DFT results

[r²SCAN-D4//rev-vdW-DF2] solid Zr(C13H14)(OMe)(Me) (C13H14 has SMILES CC(C)(c1ccc[cH-]1)c1ccc[cH-]1), molecular crystal, space group P21/c, 4 formula units per primitive cell (remark: the same calculation in rev-vdW-DF2 missed its lab check on differences between like compounds): static sublimation energy (no vibrations) = 96.7 kJ/mol, sublimation enthalpy at 298 K (estimated as the static energy minus 2RT) = 91.8 kJ/mol, D4 dispersion part of the static sublimation energy = 60.1 kJ/mol
[rev-vdW-DF2] sublimation 1/2 In2(C6H9F3NO)2(Me)4(s) → InC8F3H15NO(g) (C6H9F3NO has SMILES CC(C)(C)N=C([O-])C(F)(F)F), molecular crystal, space group P21/c, 2 formula units per primitive cell, hypothetical packing copied from the Al analogue, an ordered model of a disordered crystal (remark: this method missed its lab check on differences between like compounds; this functional's sublimation energies depend on the pseudopotentials): static sublimation energy (no vibrations) = 105.8 kJ/mol, sublimation enthalpy at 298 K (estimated as the static energy minus 2RT) = 100.9 kJ/mol
[rev-vdW-DF2] solid Cr(hfac)3, molecular crystal, space group P21/c, 4 formula units per primitive cell (remark: this method missed its lab check on differences between like compounds; this functional's sublimation energies depend on the pseudopotentials): static sublimation energy (no vibrations) = 121.6 kJ/mol, sublimation enthalpy at 298 K (estimated as the static energy minus 2RT) = 116.6 kJ/mol, energy to separate the crystal into unrelaxed molecules = 128.1 kJ/mol, energy change of a free molecule on relaxing from its shape in the crystal = -6.5 kJ/mol
[rev-vdW-DF2] sublimation 1/3 Ga3(NMe2)3H6(s) → GaC2H8N(g), molecular crystal, space group P21/c, 4 formula units per primitive cell (remark: this method missed its lab check on differences between like compounds; this functional's sublimation energies depend on the pseudopotentials): static sublimation energy (no vibrations) = 123.0 kJ/mol, sublimation enthalpy at 298 K = 116.6 kJ/mol
[r²SCAN+rVV10//rev-vdW-DF2] sublimation Zr2(acac)2(OiPr)6(s) → Zr2(acac)2(OiPr)6(g), molecular crystal, space group P-1, 1 formula unit per primitive cell (remark: the same calculation in rev-vdW-DF2 missed its lab check on differences between like compounds; the volume may be wrong, to judge by measurements): static sublimation energy (no vibrations) = 171.9 kJ/mol, sublimation enthalpy at 298 K = 170.2 kJ/mol
[rev-vdW-DF2] solid Hf(C11H19O4)2(NEt2)2 (C11H19O4 has SMILES CC(C)(C)OC(=O)C=C([O-])OC(C)(C)C), molecular crystal, space group P-1, 4 formula units per primitive cell, an ordered model of a disordered crystal (remark: this method missed its lab check on differences between like compounds; this functional's sublimation energies depend on the pseudopotentials): static sublimation energy (no vibrations) = 172.0 kJ/mol, sublimation enthalpy at 298 K (estimated as the static energy minus 2RT) = 167.0 kJ/mol, energy to separate the crystal into unrelaxed molecules = 173.6 kJ/mol, energy change of a free molecule on relaxing from its shape in the crystal = -1.7 kJ/mol
[PBE0-D4//rev-vdW-DF2] solid In(C9H15N2)(Me)2 (C9H15N2 has SMILES CC(C)(C)NCc1ccc[n-]1), molecular crystal, space group P21/c, 4 formula units per primitive cell, hypothetical packing copied from the Al analogue (remark: the same calculation in rev-vdW-DF2 missed its lab check on differences between like compounds; the real compound may be bridged, and far less volatile): static sublimation energy (no vibrations) = 111.3 kJ/mol, sublimation enthalpy at 298 K (estimated as the static energy minus 2RT) = 106.4 kJ/mol, D4 dispersion part of the static sublimation energy = 98.3 kJ/mol
[r²SCAN-D4//rev-vdW-DF2] solid Zr(C8H8F3)2Cl2 (C8H8F3 has SMILES FC(F)(F)CC[c-]1cccc1), molecular crystal, space group C2/c, 2 formula units per primitive cell (remark: the same calculation in rev-vdW-DF2 missed its lab check on differences between like compounds): static sublimation energy (no vibrations) = 141.3 kJ/mol, sublimation enthalpy at 298 K (estimated as the static energy minus 2RT) = 136.4 kJ/mol, D4 dispersion part of the static sublimation energy = 70.5 kJ/mol
[rev-vdW-DF2] solid Ru(C11H16N)2, molecular crystal, space group P21212, 2 formula units per primitive cell, hypothetical packing copied from the Fe analogue (remark: this method missed its lab check on differences between like compounds; this functional's sublimation energies depend on the pseudopotentials): static sublimation energy (no vibrations) = 134.3 kJ/mol, sublimation enthalpy at 298 K (estimated as the static energy minus 2RT) = 129.4 kJ/mol, energy to separate the crystal into unrelaxed molecules = 141.7 kJ/mol, energy change of a free molecule on relaxing from its shape in the crystal = -7.4 kJ/mol
[PBE0-D4//rev-vdW-DF2] solid Co(C13H15)2 (C13H15 has SMILES CC(C)(C)[c-]1ccc2ccccc21), molecular crystal, space group P21/c, 2 formula units per primitive cell (remark: the same calculation in rev-vdW-DF2 missed its lab check on differences between like compounds): static sublimation energy (no vibrations) = 120.5 kJ/mol, sublimation enthalpy at 298 K (estimated as the static energy minus 2RT) = 115.6 kJ/mol, D4 dispersion part of the static sublimation energy = 139.8 kJ/mol
[r²SCAN+rVV10//rev-vdW-DF2] solid Ti(C4H12AsClN2)(NMe2)Cl3 (C4H12AsClN2 has SMILES CN(C)[As](Cl)N(C)C), molecular crystal, space group P21/c, 4 formula units per primitive cell (remark: the same calculation in rev-vdW-DF2 missed its lab check on differences between like compounds): static sublimation energy (no vibrations) = 134.4 kJ/mol, sublimation enthalpy at 298 K (estimated as the static energy minus 2RT) = 129.4 kJ/mol
[r²SCAN+rVV10//rev-vdW-DF2] solid Ir(C6H10)(C5H5) (C6H10 has SMILES C=C(C)C(=C)C), molecular crystal, space group P21/c, 4 formula units per primitive cell, hypothetical packing copied from the Co analogue (remark: the same calculation in rev-vdW-DF2 missed its lab check on differences between like compounds): static sublimation energy (no vibrations) = 96.8 kJ/mol, sublimation enthalpy at 298 K = 91.4 kJ/mol
[r²SCAN+rVV10//rev-vdW-DF2] the sublimation 1/2 In2(C2H6NO)2(Me)4(s) → InC4H12NO(g) (C2H6NO has SMILES CN(C)[O-]), molecular crystal, space group P21/c, 2 formula units per primitive cell, hypothetical packing copied from the Ga analogue (remark: the same calculation in rev-vdW-DF2 missed its lab check on differences between like compounds; the real compound may be bridged, and far less volatile): static sublimation energy (no vibrations) = 138.3 kJ/mol, sublimation enthalpy at 298 K = 131.8 kJ/mol
[r²SCAN-D4//rev-vdW-DF2] solid Al(py)Br3, molecular crystal, space group P21/c, 4 formula units per primitive cell (remark: the same calculation in rev-vdW-DF2 missed its lab check on differences between like compounds): static sublimation energy (no vibrations) = 108.6 kJ/mol, sublimation enthalpy at 298 K (estimated as the static energy minus 2RT) = 103.6 kJ/mol, D4 dispersion part of the static sublimation energy = 47.5 kJ/mol
[r²SCAN-D4//rev-vdW-DF2] solid Mo(C8H12Ge)(CO)3 (C8H12Ge has SMILES [CH2-][Ge]([CH3])([CH3])[c]1cc[cH-]c1), molecular crystal, space group P-1, 4 formula units per primitive cell (remark: the same calculation in rev-vdW-DF2 missed its lab check on differences between like compounds): static sublimation energy (no vibrations) = 93.3 kJ/mol, sublimation enthalpy at 298 K (estimated as the static energy minus 2RT) = 88.4 kJ/mol, D4 dispersion part of the static sublimation energy = 60.0 kJ/mol
[r²SCAN-D4//rev-vdW-DF2] solid Rh(cod)(C5H6B) (C5H6B has SMILES B1C=CC=C[CH-]1), molecular crystal, space group P21/c, 4 formula units per primitive cell, an ordered model of a disordered crystal (remark: the same calculation in rev-vdW-DF2 missed its lab check on differences between like compounds; the crystal's bond lengths may be wrong, to judge by measurements): static sublimation energy (no vibrations) = 93.3 kJ/mol, sublimation enthalpy at 298 K (estimated as the static energy minus 2RT) = 88.4 kJ/mol, D4 dispersion part of the static sublimation energy = 64.8 kJ/mol
[r²SCAN-D4//rev-vdW-DF2] solid Ti(C11H19O4)2(NEt2)2 (C11H19O4 has SMILES CC(C)(C)OC(=O)C=C([O-])OC(C)(C)C), molecular crystal, space group P-1, 4 formula units per primitive cell, an ordered model of a disordered crystal (remark: the same calculation in rev-vdW-DF2 missed its lab check on differences between like compounds): static sublimation energy (no vibrations) = 136.6 kJ/mol, sublimation enthalpy at 298 K (estimated as the static energy minus 2RT) = 131.6 kJ/mol, D4 dispersion part of the static sublimation energy = 102.9 kJ/mol
[rev-vdW-DF2] sublimation of crystalline HfI4 as intact molecules, chain structure, space group C2/c, 4 formula units per primitive cell (remark: this method missed its lab check on differences between like compounds; this functional's sublimation energies depend on the pseudopotentials): static sublimation energy (no vibrations) = 121.8 kJ/mol, sublimation enthalpy at 298 K = 117.0 kJ/mol
[r²SCAN-D4//rev-vdW-DF2] solid Ir(nbd)(C5H5), molecular crystal, space group C2/c, 8 formula units per primitive cell, hypothetical packing copied from the Co analogue, an ordered model of a disordered crystal (remark: the same calculation in rev-vdW-DF2 missed its lab check on differences between like compounds): static sublimation energy (no vibrations) = 89.9 kJ/mol, sublimation enthalpy at 298 K (estimated as the static energy minus 2RT) = 84.9 kJ/mol, D4 dispersion part of the static sublimation energy = 59.9 kJ/mol
[r²SCAN+rVV10//rev-vdW-DF2] solid Mo(C12H18)(CO)3 (C12H18 has SMILES Cc1c(C)c(C)c(C)c(C)c1C), molecular crystal, space group Pbca, 8 formula units per primitive cell, hypothetical packing copied from the Cr analogue (remark: the same calculation in rev-vdW-DF2 missed its lab check on differences between like compounds): static sublimation energy (no vibrations) = 138.5 kJ/mol, sublimation enthalpy at 298 K (estimated as the static energy minus 2RT) = 133.5 kJ/mol
[r²SCAN+rVV10//rev-vdW-DF2] solid Cu(C7H12NS2)2 (C7H12NS2 has SMILES S=C([S-])N1CCCCCC1), molecular crystal, space group P21/c, 2 formula units per primitive cell (remark: the same calculation in rev-vdW-DF2 missed its lab check on differences between like compounds): static sublimation energy (no vibrations) = 193.8 kJ/mol, sublimation enthalpy at 298 K (estimated as the static energy minus 2RT) = 188.8 kJ/mol
[r²SCAN-D4//rev-vdW-DF2] sublimation Ga2(NMe2)4(Me)2(s) → Ga2(NMe2)4(Me)2(g), molecular crystal, space group P21/c, 4 formula units per primitive cell, an ordered model of a disordered crystal (remark: the same calculation in rev-vdW-DF2 missed its lab check on differences between like compounds): static sublimation energy (no vibrations) = 103.3 kJ/mol, sublimation enthalpy at 298 K = 99.7 kJ/mol, D4 dispersion part of the static sublimation energy = 68.1 kJ/mol
[rev-vdW-DF2] sublimation Zn2(C5H11N2)4(s) → Zn2(C5H11N2)4(g) (C5H11N2 has SMILES C=C(C)[N-]N(C)C), molecular crystal, space group P21, 2 formula units per primitive cell (remark: this method missed its lab check on differences between like compounds; this functional's sublimation energies depend on the pseudopotentials): static sublimation energy (no vibrations) = 150.1 kJ/mol, sublimation enthalpy at 298 K (estimated as the static energy minus 2RT) = 145.1 kJ/mol, energy to separate the crystal into unrelaxed molecules = 157.9 kJ/mol, energy change of a free molecule on relaxing from its shape in the crystal = -7.8 kJ/mol
[r²SCAN-D4//rev-vdW-DF2] sublimation Al2(C7H17N2O)2(Me)4(s) → Al2(C7H17N2O)2(Me)4(g) (C7H17N2O has SMILES CN(C)CC([O-])CN(C)C), molecular crystal, space group P-1, 1 formula unit per primitive cell, hypothetical packing copied from the In analogue, an ordered model of a disordered crystal (remark: the same calculation in rev-vdW-DF2 missed its lab check on differences between like compounds): static sublimation energy (no vibrations) = 115.4 kJ/mol, sublimation enthalpy at 298 K (estimated as the static energy minus 2RT) = 110.4 kJ/mol, D4 dispersion part of the static sublimation energy = 89.2 kJ/mol
[rev-vdW-DF2] solid Sc(iPr-guan)3, molecular crystal, space group P-1, 2 formula units per primitive cell (remark: this method missed its lab check on differences between like compounds; this functional's sublimation energies depend on the pseudopotentials): static sublimation energy (no vibrations) = 150.5 kJ/mol, sublimation enthalpy at 298 K = 147.2 kJ/mol, energy to separate the crystal into unrelaxed molecules = 157.5 kJ/mol, energy change of a free molecule on relaxing from its shape in the crystal = -7.0 kJ/mol
[rev-vdW-DF2] solid C12H28O4Si (SMILES CC(C)O[Si](OC(C)C)(OC(C)C)OC(C)C), molecular crystal, space group I41/a, 2 formula units per primitive cell (remark: this method missed its lab check on differences between like compounds; this functional's sublimation energies depend on the pseudopotentials): static sublimation energy (no vibrations) = 107.9 kJ/mol, sublimation enthalpy at 298 K = 103.3 kJ/mol, energy to separate the crystal into unrelaxed molecules = 113.4 kJ/mol, energy change of a free molecule on relaxing from its shape in the crystal = -5.5 kJ/mol
[rev-vdW-DF2] sublimation 1/2 Ga2(C2H7N2)2(Me)4(s) → GaC4H13N2(g) (C2H7N2 has SMILES CN(C)[NH-]), molecular crystal, space group P-1, 1 formula unit per primitive cell (remark: this method missed its lab check on differences between like compounds; this functional's sublimation energies depend on the pseudopotentials): static sublimation energy (no vibrations) = 134.4 kJ/mol, sublimation enthalpy at 298 K = 126.7 kJ/mol
[r²SCAN-D4//rev-vdW-DF2] solid Ru(C12H17O)(C5Me5) (C12H17O has SMILES C=C(C)C=C1C=C([O-])CC(C)(C)C1), molecular crystal, space group P21/c, 4 formula units per primitive cell (remark: the same calculation in rev-vdW-DF2 missed its lab check on differences between like compounds): static sublimation energy (no vibrations) = 118.9 kJ/mol, sublimation enthalpy at 298 K (estimated as the static energy minus 2RT) = 113.9 kJ/mol, D4 dispersion part of the static sublimation energy = 75.4 kJ/mol
[rev-vdW-DF2] solid Ir(C15H23Si2)(cod) (C15H23Si2 has SMILES C[Si](C)(C)c1cc([Si](C)(C)C)[c-]2ccccc12), molecular crystal, space group P21/c, 4 formula units per primitive cell, hypothetical packing copied from the Co analogue (remark: this method missed its lab check on differences between like compounds; this functional's sublimation energies depend on the pseudopotentials): static sublimation energy (no vibrations) = 138.4 kJ/mol, sublimation enthalpy at 298 K (estimated as the static energy minus 2RT) = 133.4 kJ/mol, energy to separate the crystal into unrelaxed molecules = 145.7 kJ/mol, energy change of a free molecule on relaxing from its shape in the crystal = -7.4 kJ/mol
[r²SCAN+rVV10//rev-vdW-DF2] solid Co(C5Me5)2, molecular crystal, space group Cmce, 2 formula units per primitive cell (remark: the same calculation in rev-vdW-DF2 missed its lab check on differences between like compounds; the crystal has an imaginary mode): static sublimation energy (no vibrations) = 122.5 kJ/mol, sublimation enthalpy at 298 K = 117.5 kJ/mol
[r²SCAN+rVV10//rev-vdW-DF2] sublimation Al2(NHtBu)2Cl4(s) → Al2(NHtBu)2Cl4(g), molecular crystal, space group P21/c, 2 formula units per primitive cell, hypothetical packing copied from the Ga analogue (remark: the same calculation in rev-vdW-DF2 missed its lab check on differences between like compounds): static sublimation energy (no vibrations) = 121.0 kJ/mol, sublimation enthalpy at 298 K = 117.2 kJ/mol
[r²SCAN+rVV10//rev-vdW-DF2] solid Zn(tmeda)(C3H9SSi)2 (C3H9SSi has SMILES C[Si](C)(C)[S-]), molecular crystal, space group C2/c, 6 formula units per primitive cell, an ordered model of a disordered crystal (remark: the same calculation in rev-vdW-DF2 missed its lab check on differences between like compounds): static sublimation energy (no vibrations) = 140.5 kJ/mol, sublimation enthalpy at 298 K (estimated as the static energy minus 2RT) = 135.5 kJ/mol